Simulation summary

crystal & space group & case & measured & functional & remark & result \\
\hline
trigonal Si$_3$GeSn$_2$ & P3m1 & (0001)-plane biaxial strain: -0.75% & - & LDA & - & electronic density of states near the Fermi level (within about 0.2 eV) 0.018 states/eV per atom \\
Ca3Mg3Ga2 & P-62m & - & - & r2SCAN & - & electronic density of states near the Fermi level (within about 0.2 eV) 0.487 states/eV per atom \\
tetragonal Ta$_4$Mo & I4/m & - & - & HSE06 & - & electronic density of states near the Fermi level (within about 0.2 eV) 0.795 states/eV per atom \\
tetragonal Ta$_2$Ge & I4/mcm & - & - & r²SCAN+SOC & - & electronic density of states near the Fermi level (within about 0.2 eV) 0.469 states/eV per atom \\
trigonal Sn$_2$Ge$_3$C & P3m1 & (10$\bar{1}$0)-plane biaxial strain: -1.2% & - & MS0 & - & electronic density of states near the Fermi level (within about 0.2 eV) 0.089 states/eV per atom \\
Ti2Ta3WC3 & P3m1 & - & - & SOGGA & - & electronic density of states near the Fermi level (within about 0.2 eV) 0.644 states/eV per atom \\
tetragonal SrRuO$_3$ & I4/mcm & - & SrRuO3 (perovskite, Pnma): ordered moment = 1.4 μB (for Ru, neutron diffraction) & LDA & - & electronic density of states near the Fermi level (within about 0.2 eV) 0.688 states/eV per atom; spin polarization P close to the Fermi level -9.36 %; maximum local spin moment 0.905 μ_B \\
tetragonal TiCo$_2$Al$_2$ & I4/mmm & pressure: 6 GPa & - & LDA & - & electronic density of states near the Fermi level (within about 0.2 eV) 0.813 states/eV per atom; spin polarization P close to the Fermi level -20.11 %; maximum local spin moment 1.230 μ_B \\
C11b Zr$_2$Pd & - & - & - & HSE06 & - & electronic density of states near the Fermi level (within about 0.2 eV) 0.469 states/eV per atom; average Fermi velocity 6.212 10⁵ m/s \\
orthorhombic Ca$_2$ZnNi$_2$ & Immm & using the Ca$_2$MgNi$_2$ cell parameters & - & LDA & - & electronic density of states near the Fermi level (within about 0.2 eV) 0.503 states/eV per atom \\
rhombohedral Y$_2$InO & R$\bar{3}$m & - & - & PBEsol & - & electronic density of states near the Fermi level (within about 0.2 eV) 0.344 states/eV per atom; average Fermi velocity 5.034 10⁵ m/s; Hill-averaged shear modulus G$_H$ 55.63 GPa; Young's modulus (Voigt–Reuss–Hill average) 138.8 GPa; C11 169.7 GPa; C12 43.95 GPa \\
PtCu3Ag2 & P-3m1 & on the lattice of NiCu3Ag2 & - & LDA & - & electronic density of states near the Fermi level (within about 0.2 eV) 0.306 states/eV per atom \\
hexagonal BaPd$_2$Cu$_3$ & P6/mmm & using the BaNi$_2$Cu$_3$ cell parameters & - & PBEsol & - & electronic density of states near the Fermi level (within about 0.2 eV) 0.277 states/eV per atom; direction-averaged ω$_p$ 4.854 eV; ab-plane unscreened plasma frequency 4.879 eV; c-axis Drude plasma frequency 4.802 eV; direction-averaged ρλ 14.76 10⁻¹⁶ Ω m²; in-plane ρλ product 13.98 10⁻¹⁶ Ω m² \\
Hg4SeTe3 & R-3m & - & - & PBEsol+U & doubtful & electronic density of states near the Fermi level (within about 0.2 eV) 0.520 states/eV per atom \\
tetragonal Pt$_2$Pd$_3$ & I4/mmm & (110)-plane biaxial strain: +0.5% & - & LAK & - & electronic density of states near the Fermi level (within about 0.2 eV) 1.805 states/eV per atom \\
tetragonal La$_4$Pd$_2$Zn$_2$BC & I4/mmm & [100] axis strained uniaxially by +1.2% & - & r2SCAN & - & electronic density of states near the Fermi level (within about 0.2 eV) 0.582 states/eV per atom; total energy per atom referenced to zero strain 0.550 meV atom⁻¹; uniaxial normal stress (compression negative) 0.619 GPa \\